| formula | case | theory | remark | result |
|---|---|---|---|---|
| reaction of the F⁻ anion with MoO2(OH)–OMoO2OH (model compound for MoO3) that cleaves the Mo–O linkage in water | 6 additional explicit waters, etchant concentration 1 mol/L, via initial coordination of the entering group to the metal | ωB97M-V/C-PCM//B3LYP-D4 | this method missed its lab check; no saddle was found, so a constrained structure stands in for it; includes the metal's uptake of water; the metal may hold too few waters; forms with a further bridge, which can be much lower, were left out | ΔG‡(TS2) with respect to the separated reactants for Mo–O bond scission at 25 °C -39.9 kJ mol⁻¹ |
| hydrolytic Si–N scission mediated by aqueous NH3 in a Si(NH2)(OH)2-NH2 cluster representing silicon nitride | explicit solvation by 3 further H2O, 1 mol dm⁻³ etchant, by an associative mechanism | LC-ωPBE-D3(BJ)/SMD//B3LYP-D4 | this method missed its lab check; in ωB97M-V/SMD it lies below a neighboring minimum, so is no barrier from that side | ΔG of TS2 vs. separated reactants (H transfer, 25 °C) 10.0 kJ mol⁻¹ |
| the aqueous cleavage of the Zr-O bond of Zr(OH)3-OZr(OH)3 (a cluster model of ZrO2) by two HF | 3 further explicit waters, etchant at 1 mol/L, its parts already together, a path on which the metal first binds the new group | LC-ωPBE-D3(BJ)/SMD//B3LYP-D4 | this method missed its lab check; the vibrations don't confirm a saddle; includes the metal's uptake of water; the metal may hold too few waters; forms with a further bridge, which can be much lower, were left out | ΔG of TS2 vs. separated reactants (H transfer, 25 °C) -109.4 kJ mol⁻¹ |
| the aqueous cleavage of the Zr-O bond of Zr(OH)F2-OZr(OH)3 (a cluster model of ZrO2) by H2O2 (keeping its O-O bond) | 3 further explicit waters, etchant at 1 mol/L, a path on which the metal first binds the new group | PBE0-D3(BJ)/SMD//B3LYP-D4 | this method missed its lab check; in ωB97M-V/SMD it lies below a neighboring minimum, so is no barrier from that side; includes the metal's uptake of water; the metal may hold too few waters; forms with a further bridge, which can be much lower, were left out | ΔG of TS2 vs. separated reactants (H transfer, 25 °C) -69.8 kJ mol⁻¹ |
| HF2⁻-induced splitting of SiH2(GeH3)-GeH3 (SiGe model cluster) at its Si–Ge bond under aqueous conditions | explicit solvation by 6 further H2O, 1 mol dm⁻³ etchant, by an associative mechanism | ωB97M-V/C-PCM//B3LYP-D4 | this method missed its lab check; no saddle was found, so a constrained structure stands in for it | ΔG‡(TS2) with respect to the separated reactants for Si–Ge bond scission at 25 °C 92.0 kJ mol⁻¹; G(TS3) − ΣG(isolated reactants) for Si–F bond making with H transfer at 25 °C 87.1 kJ mol⁻¹ |
| reaction of the F⁻ anion with SiH2F–GeH3 (model compound for SiGe) that cleaves the Si–Ge linkage in water | explicit solvation by 3 further H2O, 1 mol dm⁻³ etchant, by an associative mechanism | r²SCAN-D4/SMD//B3LYP-D4 | this method missed its lab check | ΔG‡(TS2) with respect to the separated reactants for Si–Ge bond scission at 25 °C 33.2 kJ mol⁻¹; G(INT2) − G(separated reactants) at 25 °C (bond broken, new group on the center) 31.5 kJ mol⁻¹ |
| aqueous H3PO4 attack on the Sn-O bond joining Sn(OH)3 and OZn(OH)(H2O)2 in a cluster model of an In/Ga/Zn/Sn oxide like IGZO or ITO | 3 additional explicit waters, etchant concentration 1 mol/L, via initial coordination of the entering group to the metal | LC-ωPBE-D3(BJ)/SMD//B3LYP-D4 | this method missed its lab check; in ωB97M-V/SMD it lies below a neighboring minimum, so is no barrier from that side; includes the metal's uptake of water; the metal may hold too few waters; forms with a further bridge, which can be much lower, were left out | ΔG of TS2 vs. separated reactants (H transfer, 25 °C) -135.1 kJ mol⁻¹ |
| aqueous oxidation of the Si-H bond of Si-H on the dimer of a nine-atom cage cut from Si(100) and capped with H (a cluster model of silicon) by H2O2 with NH3 | 1 mol dm⁻³ preassociated etchant, 3 further water molecules treated explicitly, oxidation in more than one elementary step | ωB97M-V/SMD//B3LYP-D4 | this method missed its lab check; probably too high, as this functional overestimates saddles with a long O-O bond | relative Gibbs energy of TS2 at 25 °C (forming H–O, breaking Si–H and O–O, separated reactants = 0) 117.3 kJ mol⁻¹ |
| silicon cluster Si(SiH3)2(OH)-H: Si-H cleavage by aqueous OH⁻ with N(CH3)4⁺ | 3 additional explicit water molecules, 1 M preassociated etchant, associative pathway | ωB97M-V/C-PCM//B3LYP-D4 | this method missed its lab check; no saddle was found, so a constrained structure stands in for it | ΔG‡(TS2) with respect to the separated reactants for Si–H bond scission at 25 °C 24.2 kJ mol⁻¹ |
| the aqueous cleavage of the Si-C bond of Si(CH3)(OH)2-CH3 (a cluster model of a low-k organosilicate) by water | 3 further explicit waters, in pure water, dissociative path | PBE0-D3(BJ)/SMD//B3LYP-D4 | this method missed its lab check; no saddle was found, so a constrained structure stands in for it | G_rel(TS2) at 25 °C (Si–O bond making, isolated reactants = 0) 113.9 kJ mol⁻¹ |
| reaction of the F⁻ anion with Si(OSiH3)F2–OSiH3 (model compound for SiO2) that cleaves the Si–O linkage in water | no added explicit waters, c(etchant) = 1 mol dm⁻³, via an associative pathway | LC-ωPBE-D3(BJ)/SMD//B3LYP-D4 | this method missed its lab check; no saddle was found, so a constrained structure stands in for it; in ωB97M-V/SMD it lies below a neighboring minimum, so is no barrier from that side; with so few waters the separated reactants lie too high, so the etchant seems too reactive | ΔG‡(TS2) with respect to the separated reactants for Si–O bond scission at 25 °C 40.1 kJ mol⁻¹ |
| aqueous H3PO4 cleavage of the Si-O bond of SiF2-O in a SiF2O(SiH2O)3 ring cluster for SiO2 | explicit solvation by 3 further H2O, 1 mol dm⁻³ etchant, by an associative mechanism | LC-ωPBE-D3(BJ)/SMD//B3LYP-D4 | this method missed its lab check; a structure keeps a stray imaginary mode | ΔG of TS2 vs. separated reactants (H transfer, 25 °C) 50.3 kJ mol⁻¹ |